Calculated properties

rev-vdW-DF2 predicts that STi (P-6m2) has an electronic density of states near the Fermi level (within about 0.4 eV) of 0.351 states/eV per atom.
HSE predicts that the NSc2Zn (001) surface (Cmcm) (6.6 Å thin film) has a work function of 3.41 eV.
PET-OMat-S (machine-learned potential) predicts that a neutral silicon-on-gold antisite (Si_Au) in Au2NpSi2 (I4/mmm) (25-site supercell, all Δμ = 0 relative to the elemental phases) has a defect formation energy of 1.06 eV.
PET-OMat-S (machine-learned potential) predicts that an antimony-on-hafnium substitution (Sb_Hf) in NaCl-type CHf (site fraction 1/16) has a substitutional energy of 6.36 eV.
HSE gives a two-dimensional crystal of InSiTe3 a valence band maximum below the vacuum level of 5.70 eV.
DFT-LDA predicts that Y6GaTe5 (C2/m) has an electronic density of states near the Fermi level (within about 0.4 eV) of 0.450 states/eV per atom.
PET-OMat-S (machine-learned potential) gives the (001) surface of SrCaAg (C2/m) (14.5 Å film) a surface energy of 0.39 J/m2.
r²SCAN gives the neutral selenium vacancy (V_Se) (site 4 of 4) in Cr5KSe8 (C2/m) (28-atom supercell) a total spin moment ms of the cell of 32 Bohr magnetons and a maximum site-projected spin moment of 3.523 Bohr magnetons.
HSE12s gives a platinum-on-chromium substitution (Pt_Cr) (12-fold site) in CrLaOSe2 (C2/m) (site fraction 1/6) a total spin moment ms of the cell of 14.63 Bohr magnetons and a maximum site-projected spin moment of 3.179 Bohr magnetons.
HSE predicts that a nitrogen-on-oxygen substitution (N_O) (next to 2 Bi and 1 In) in BiInO4 (P2/c) (site fraction 1/16) (remark: doubtful: it includes the strain energy of another functional's geometry) has a substitutional energy of 4.38 eV.
DFT-LDA gives Al2O5SSi2 (Cm) an average volume per atom of 11.6 Å³ per atom.
HSE predicts that Br2ClHK2Rb2 (P2/m) has a calculated E_gap of 4.59 eV.
WC gives Heusler GaPd2Sc an electronic density of states near the Fermi level (within about 0.4 eV) of 0.514 states/eV per atom.
GGA-PBEsol gives Cd2O4Sn (C2/m) a speed of sound (shear waves, polycrystal) of 2.099 km/s and a Debye characteristic temperature from elastic data of 295.1 K.
HSE predicts that a substitutional vanadium dopant in Cu (Fm-3m) (dopant: V, 6.25%) has an electronic density of states near the Fermi level (within about 0.4 eV) of 0.247 states/eV per atom, a spin polarisation near the Fermi level of -3.74 %, a total spin moment ms of the cell of 3.035 Bohr magnetons and a maximum site-projected spin moment of 2.422 Bohr magnetons.
r2SCAN+SOC gives Zn substituting for Au in PdAuAg6 (P-6m2) (1 in 6) a substitutional energy of 0.14 eV.